| Crystal | Space group | Theory | Result |
|---|---|---|---|
| TiNi6Cu | P4/mmm | DFT-r2SCAN | bulk modulus B0 208 GPa |
| Sc2HfRu3Ge3 | No. 38 | DFT-r2SCAN | mean Bader effective charge QB of Sc 1.58 e; mean Bader effective charge QB of Hf 1.69 e; mean Bader effective charge QB of Ru -0.82 e; mean Bader effective charge QB of Ge -0.80 e |
| NbW | No. 227 | DFT-r2SCAN | nearest-neighbour Nb–Nb distance 2.79 Å; nearest-neighbour W–W distance 2.79 Å |
| PuSeI | No. 59 | r2SCAN+rVV10 | mean atomic volume 37.1 Å³/atom |